Calculated properties

crystal, space group, case, method, remark, surface formation energy [J/m2]
(11-20) wurtzite manganese(II) oxide surface, P6_3mc, -, r²SCAN+U, -, 1.1
KTaO3, Pm-3m, (211) surface, PBEsol, -, 1.0
(10-11) MnTe6O13 surface, R-3, -, r²SCAN+U, -, 0.4
(310) In3Ho2 surface, P4/m, -, r2SCAN, -, 0.9
NaCr4N4, I4/m, (110) surface, r2SCAN, -, 1.1
(001) Be4ScC2N surface, P2_1/m, -, r2SCAN, -, 1.7
FeTaO4, Cm, (011) surface, r2SCAN, may be polar, 0.8
potassium hexachloromanganate(II) (K4MnCl6), R-3c, (12-32) slab, r²SCAN+U+rVV10, -, 0.3
Hf4VC3S2, P-3m1, (10-14) surface, PBEsol, -, 1.6
NdFeO3, Pnma, (112) surface, r²SCAN+U, -, 1.3
(11-26) HfMnO3 surface, R3c, -, r²SCAN+U, -, 1.6
(10-11) GaCr2Ti2C3 surface, P6_3/mmc, -, r2SCAN, -, 2.1
CaTcO3, Pnma, (010) surface, r2SCAN, -, 1.5
thallium indium diselenide (TlInSe2), I4/mcm, (110) slab, r²SCAN+rVV10, may be polar, 0.7
(010) Ag2CuSO4F2 surface, Cm, -, r2SCAN, -, 0.3
O3-NaCoO2, R-3m, "(10-11) surface, no spin", r2SCAN, -, 1.6
(310) MoAgRbS4 surface, I-4, -, r²SCAN+rVV10, may be polar, 0.3
(10-16) Ga3Pd4Ca surface, P6_3/mmc, -, r2SCAN, -, 1.1
Mn3SiB, Pm-3m, (310) surface, r2SCAN, perhaps lowered by a distortion, 1.4
(3-1-21) Fe4Ge3Si surface, R3, -, r2SCAN, -, 1.3
(210) PdHoAs surface, Pnma, -, r2SCAN, -, 1.0
(21-30) Sc2Ag3AcO6 surface, P6_3/mcm, -, r2SCAN, -, 0.8
(0001) Co7H surface, R-3m, -, PBEsol, -, 1.6
(10-11) LaLiGe surface, P6_3mc, -, r2SCAN, -, 0.9